DFT results

LAK on r2SCAN geometries run on low-density amorphous InGaZnO4 (4.75 g/cm³), In atom (bonded to 6 O at 2.10 to 2.42 Å), defect-free, quenched sample 1 (remark: such values missed their lab check, which had only other elements; a learned potential made the glass) finished: ¹¹⁵In C_Q = 187 MHz
r2SCAN+rVV10 run on otherwise hydrogen-terminated 4H-SiC(000-1) surface, reaction CH3* + H* → CH2* + H2(g) (elimination from an adsorbed fragment; the group's H leaves with the other site's H) at two neighbouring top atoms (C-CH3 and C-H), 0.98 nm² cell finished: change in the slab's outward dipole per supercell on going from the initial surface to the saddle point = -0.10 e Å, post-step minus pre-step surface dipole moment per cell (outward positive, any released gas excluded) = -0.11 e Å
r2SCAN-D4//ωB97X-D3(BJ) run on gas-phase dissociative ionization e⁻ + GeH3(OMe) → GeH3 + OCH3⁺ (rearranged) + 2 e⁻ (remark: not checked against measurements) finished: thermochemical threshold at 0 K = 10.87 eV
r2SCAN+rVV10//rev-vdW-DF2 run on Langmuir–Hinshelwood reaction between Mo(NH)(OH)* and H* giving Mo(NH)* and H2O* on Mo/N-terminated beta-Mo2N(001) (remark: the same calculation in rev-vdW-DF2 missed its lab check; probably too high; only an estimate, as no saddle converged) finished: transition-state energy relative to the separately adsorbed reactants = 2.92 eV
r2SCAN + Landauer transport run on (31-41) TB in TiB2 (AlB2 structure) (remark: this method missed its lab check on pure metals' clean boundaries) finished: RA = 4.02 fΩ m², average reflection probability R = 58.3 %, area-normalized Landauer conductance = 0.1450 ×10¹⁵ S/m²
DFT-r2SCAN run on Mo substituting for Si at the coincidence interface of tetragonal MoSi2(110) with Ti(0001), substituting on the most compressed Si site, one antisite atom per 0.71 nm², matched at 4:9 surface cells, rotated by 0.1°, Ti strained by 2.8% and 2.5% (remark: not checked against measurements; an idealized interface, with no sites tried inside the Ti; a lower, rearranged form isn't counted) finished: segregation energy relative to a substitutional site in bulk MoSi2 (negative = favorable segregation) = -2.12 eV
DFT-r2SCAN run on N vacancy close to the Si(001)/Si3N4 interface, 0.2 Å into the amorphous Si3N4 from interface 2, at a site bonded to 3 Si (remark: one site in one model; the same calculation in HSE06 missed its lab check) finished: thermodynamic charge-state transition energy (0/-1) from the top of the silicon valence band = 0.50 eV
RPBE run on the CsCl-type RhAl(110) / 7 atomic planes of N-terminated rock-salt TaN(111) / CsCl-type RhAl(110) junction, listed from the bottom up, matched at 8:12:8 surface cells, strained by up to 2.9%, each crystal's close-packed rows turned from the last one's by 7° then 7° (remark: the same calculation in r2SCAN missed its lab check; an idealized interface; a layer is distorted or partly rebuilt) finished: work of adhesion at the upper TaN/RhAl interface = 0.58 J/m2
r2SCAN ΔSCF on r2SCAN+rVV10 geometries run on α-cristobalite SiO2(101) with 4.9 single silanols per nm², C atom (in C7H11HfN; bonded to 3 H and N; one of 2 alike) of the adsorbed product of the step O-Hf(C5H5)(NMe2)2* + H → O-Hf(C5H5)(NMe2)* + HNMe2 (earlier: HfCp(NMe2)3 binds at O-H and loses NMe2 as HNMe2), coverage 0.61 per nm² (remark: not checked against measurements; the product may have lower forms) finished: C 1s binding energy shift vs. C bound to 3 H and N in HfCp(NMe2)3 vapor = -0.33 eV, initial-state contribution to the C 1s core-level shift relative to C bonded to 3 H and N in gas-phase HfCp(NMe2)3 = 0.23 eV, electronic relaxation component of the C 1s core-electron binding energy (CEBE) shift from C coordinated by 3 H and one N in gas-phase (C5H5)Hf[N(CH3)2]3 = -0.56 eV
rev-vdW-DF2 run on CCH2CHC adsorbed on Ir(211) precovered with 3.7 O per nm², 1.09 nm² cell (remark: this method missed its lab check on clean surfaces) finished: energy of formation from CH4(g) and H2(g) = 3.89 eV, ΔΔE_ads vs. clean surface (positive = weaker binding) = 0.66 eV
rev-vdW-DF2 run on bond scission of adsorbed CH3C(N)NC(CH2)O that gives CH3C(N)NCCH2* and O* on copper (111) finished: breaking C-O bond distance at the TS = 2.08 angstrom, transition-state imaginary-mode wavenumber with immobile slab atoms, sign dropped = 269 1/cm, net adsorbate charge at the transition state from Bader analysis = -1.43 e, ZPE(TS) − ZPE(reactant state) = -0.09 eV
rev-vdW-DF2 run on bare Mo(110), ordered monolayer of the alcohol C12H26O (R-OH → RO* + ½ H2, R = dodecyl), 3.58 molecules per nm², 1 per cell (remark: not checked against measurements) finished: energy change per molecule on reaction of the gas with the uncoated surface (negative if energy is released) = -2.66 eV, reaction energy per unit area relative to the uncoated surface and gas-phase molecules (negative = favorable) = -9.5 eV/nm², work function of the surface without the monolayer = 4.86 eV
DD-r2SCAN run on wurtzite GaN [P63mc], interstitial Fe, in its lowest form at each charge (remark: not checked against measurements) finished: double donor level (+2/+1) above Ev = 2.00 eV, rate of change with pressure of ET − EV for the (+2/+1) level = -7 meV/GPa, pressure dependence of the (+2/+1) level depth below EC, d(EC − ET)/dP = 44 meV/GPa
DFT-r2SCAN run on wurtzite aluminum nitride, defect pair of a Zr-for-Al substitution and an Al vacancy defect (ZrAl–VAl), in its lowest form at each charge (remark: not checked against measurements) finished: acceptor level (0/-1) above Ev = 1.44 eV, rate of change with pressure of ET − EV for the (0/-1) level = -1 meV/GPa, pressure dependence of the (0/-1) level depth below EC, d(EC − ET)/dP = 43 meV/GPa
HSE06 on r2SCAN geometries run on amorphous phase of In-Ga-Zn-O with 2:1:3 cation stoichiometry, O atom (bonded to 2 In and 2 Zn; 3.97 Å from the defect) at an O vacancy (charge 0; the missing O was bonded to 2 In, 1 Ga and 1 Zn; nearest metals In at 1.9 Å, In at 2.2 Å, Ga at 2.4 Å, Zn at 3.0 Å and Zn at 3.4 Å) (remark: such values missed their lab check; a learned potential made the glass; includes a lasting rearrangement of the glass) finished: ¹⁷O NMR quadrupolar coupling parameter C_Q = 3.79 MHz
DFT-r2SCAN run on InSb (indium(III) antimonide) [F-43m], in tension along [100], other stresses relaxed finished: strain energy at 30% tensile strain = 376.4 meV atom⁻¹, strain energy at 32.5% tensile strain = 424.9 meV atom⁻¹